Computed values

Compound; Space group; System; Theory; Result
ScGe2SbS5; P3m1, No. 156; -; rVV10; lowest zone-centre optic mode frequency (negative when imaginary) -42.10 cm-1
RbCs4F3Br2; P4/mmm, No. 123; -; PET-MAD-S 1.6+D3(BJ) (machine-learned potential); lowest zone-centre optic mode frequency (negative when imaginary) -49.63 cm-1
Ta-Mo-Hg compound Ta2MoHg; Fm-3m, No. 225; under 4 GPa; LDA; lowest zone-centre optic mode frequency (negative when imaginary) 122.7 cm-1
GeSi4C4Sn; P3m1; -; GFN1-xTB (tight binding); lowest zone-centre optic mode frequency (negative when imaginary) 62.49 cm-1
cubic barium titanate; Pm-3m, No. 221; -; PBEsol; lowest zone-centre optic mode frequency (negative when imaginary) -191.8 cm-1
zirconium tantalum niobium nitride ZrTa2Nb2N5; I4/mmm, No. 139; -; PET-OMAD-S (machine-learned potential); lowest zone-centre optic mode frequency (negative when imaginary) 70.46 cm-1
titanium tin oxide TiSnO4; Cmmm, No. 65; -; SevenNet-l3i5 (machine-learned potential); lowest zone-centre optic mode frequency (negative when imaginary) -96.72 cm-1
yttrium scandium indium nitride YScIn2N4; R-3m, No. 166; -1.5% axial strain in the [11-20] direction; r2SCAN; "lowest zone-centre optic mode frequency (negative when imaginary) 84.08 cm-1; mean electronic dielectric constant ε_∞ 7.998; static refractive index n(0) averaged over directions 2.828"
InScAlN3; P3m1; -; PET-MAD-S 1.6 (machine-learned potential); lowest zone-centre optic mode frequency (negative when imaginary) 144.4 cm-1
CaCdMn2Bi4; Pmm2; -; MACE-MPA-0 (machine-learned potential); lowest zone-centre optic mode frequency (negative when imaginary) -30.49 cm-1
rutile (titanium dioxide); -; ε_biax = -0.75% in the (001) plane; PBE; lowest zone-centre optic mode frequency (negative when imaginary) -83.95 cm-1
HfGeN2; P4/mmm, No. 123; -; PET-OMat-S (machine-learned potential); lowest zone-centre optic mode frequency (negative when imaginary) -214.5 cm-1